Calculated properties

SrMgCr(PO<sub>4</sub>)<sub>2</sub> (#2)
functional: r²SCAN+U
maximum phonon frequency: 1167 cm^-1
highest zone-centre LO frequency: 1166 cm^-1
average phonon frequency: 462 cm^-1
Debye temperature from the first moment of the phonon density of states: 887 K
largest gap in the vibrational density of states (VDOS): 238 cm^-1
zero-point energy: 86.0 meV atom⁻¹

Zn<sub>3</sub>GaAlSe<sub>6</sub> (#146)
functional: DFT-r2SCAN
maximum phonon frequency: 366 cm^-1
highest zone-centre LO frequency: 363 cm^-1
average phonon frequency: 167 cm^-1
Debye temperature from the first moment of the phonon density of states: 321 K
largest gap in the vibrational density of states (VDOS): 73 cm^-1
zero-point energy: 31.1 meV atom⁻¹

CuRhO<sub>2</sub> (#194)
functional: DFT-r2SCAN
maximum phonon frequency: 720 cm^-1
highest zone-centre LO frequency: 720 cm^-1
average phonon frequency: 372 cm^-1
Debye temperature from the first moment of the phonon density of states: 713 K
largest gap in the vibrational density of states (VDOS): 61 cm^-1
zero-point energy: 69.1 meV atom⁻¹

Mn(CO<sub>3</sub>)<sub>2</sub> (manganese(IV) carbonate) (#14)
functional: r²SCAN+U
maximum phonon frequency: 1574 cm^-1
average phonon frequency: 619 cm^-1
Debye temperature from the first moment of the phonon density of states: 1188 K
largest gap in the vibrational density of states (VDOS): 301 cm^-1
zero-point energy: 115.2 meV atom⁻¹
isochoric specific heat capacity (298 K): 0.729 J/(g K)

CaZrV<sub>2</sub>O<sub>8</sub> (#119)
functional: DFT-r2SCAN
maximum phonon frequency: 982 cm^-1
highest zone-centre LO frequency: 979 cm^-1
average phonon frequency: 398 cm^-1
Debye temperature from the first moment of the phonon density of states: 764 K
largest gap in the vibrational density of states (VDOS): 230 cm^-1
zero-point energy: 74.0 meV atom⁻¹

SrCaAg<sub>2</sub>As<sub>2</sub> (#164)
functional: DFT-r2SCAN
remark: may be too low, without LO-TO splitting
maximum phonon frequency: 215 cm^-1

CaTi<sub>4</sub>O<sub>8</sub> (#2)
functional: r²SCAN+U
maximum phonon frequency: 753 cm^-1
highest zone-centre LO frequency: 752 cm^-1
average phonon frequency: 377 cm^-1
Debye temperature from the first moment of the phonon density of states: 723 K
largest gap in the vibrational density of states (VDOS): 0 cm^-1
zero-point energy: 70.1 meV atom⁻¹

Ir<sub>2</sub>Al<sub>9</sub> (#14)
functional: DFT-r2SCAN
maximum phonon frequency: 466 cm^-1
average phonon frequency: 232 cm^-1
Debye temperature from the first moment of the phonon density of states: 445 K
largest gap in the vibrational density of states (VDOS): 20 cm^-1
zero-point energy: 43.2 meV atom⁻¹
isochoric specific heat capacity (298 K): 0.389 J/(g K)

Ba<sub>4</sub>GeP<sub>4</sub> (#218)
functional: r²SCAN+rVV10
maximum phonon frequency: 334 cm^-1
highest zone-centre LO frequency: 334 cm^-1
average phonon frequency: 148 cm^-1
Debye temperature from the first moment of the phonon density of states: 283 K
largest gap in the vibrational density of states (VDOS): 75 cm^-1
zero-point energy: 27.5 meV atom⁻¹

Bi<sub>3</sub>SbTe<sub>6</sub> (#166)
functional: r²SCAN+rVV10
maximum phonon frequency: 155 cm^-1
average phonon frequency: 83 cm^-1
Debye temperature from the first moment of the phonon density of states: 159 K
largest gap in the vibrational density of states (VDOS): 0 cm^-1
zero-point energy: 15.4 meV atom⁻¹
isochoric specific heat capacity (298 K): 0.162 J/(g K)

CuIn<sub>5</sub>Se<sub>8</sub> (#216)
functional: r²SCAN+rVV10
remark: may be too low, without LO-TO splitting
maximum phonon frequency: 233 cm^-1

ReO<sub>3</sub>Cl (#14)
functional: r²SCAN+rVV10
maximum phonon frequency: 1045 cm^-1
average phonon frequency: 360 cm^-1
Debye temperature from the first moment of the phonon density of states: 691 K
largest gap in the vibrational density of states (VDOS): 512 cm^-1
zero-point energy: 67.0 meV atom⁻¹
isochoric specific heat capacity (298 K): 0.351 J/(g K)